DFT results

According to r²SCAN, a PtRh₂Ti₃(110) slab in Cmmm (outermost layer a half layer of Rh, subsurface Ti and Rh) has an E_vac − EF of 3.92 eV.
At the r²SCAN level, a CuYCaSe₃(011) slab in Cmcm (outermost layer Cu, subsurface Se) shows an energy of filled surface states above the top of the valence band of 0.77 eV and a direction-averaged surface stress (tensile positive) of 0.2 N/m.
According to r²SCAN+rVV10, a neutral Zn vacancy in Hg2Cd2ZnTe5 in I-4m2 (Zn-rich) has a defect formation enthalpy ΔHf of 2.22 eV.
At the r²SCAN with HSE06 band edges level, the V_O defect in Ta₃Bi₇O₁₈ in P1 (site 1a at 0.32 0.47 0.93, in the growth that favours it most) (remark: further charges may be stable) shows an E_form at the VBM (q = +2) of -3.45 eV, an E_form at the VBM (q = +1) of -0.95 eV and an E_form at the VBM (q = 0) of 1.50 eV.